Formula & Symmetry & Case & Method & Remark & Highest spin moment of any atom [μ_B] \\
\hline
CoRhF6 & R-3, no. 148 & (11-20) face, 9.9 Å film & HISS & - & 3.361 \\
iron diindium tetrasulfide (FeIn2S4) & I-42m, no. 121 & - & optB88-vdW & - & 3.271 \\
Mg2Y3CrS8 & R-3m, no. 166 & - & optB86b-vdW & - & 2.948 \\
MoVPt2Se8 & P2, no. 3 & ultrathin sheet, 1 layer & r2SCAN meta-GGA & doubtful & 1.511 \\
Tl2ReCl2Br4 & C2/m, no. 12 & - & r2SCAN meta-GGA & not the ground state & 2.037 \\
K5CoPoO2 & P4/mmm, no. 123 & - & r²SCAN+rVV10 & - & 1.754 \\
Ba2RuO2Se2 & C2/m & - & AM05 & - & 1.386 \\
CrAlF6 & R-3, no. 148 & (11-20) face, 5.0 Å film & DFT (PBEsol) & - & 2.334 \\
Cu3V2O8 & P21/c & - & BLYP & not the ground state; doubtful: the moment doesn't fit the electron count, so bands are partly filled on this k-mesh & 0.488 \\
Cr2RhN & R3m, no. 160 & (11-20) face, 6.7 Å film & r2SCAN meta-GGA & doubtful & 2.977 \\
barium ferroniobate (Ba2FeNbO6) & Fm-3m, no. 225 & - & r2SCAN meta-GGA & not the ground state & 4.120 \\
MnPtSe4 & C2/m, no. 12 & - & TM & not the ground state & 3.150 \\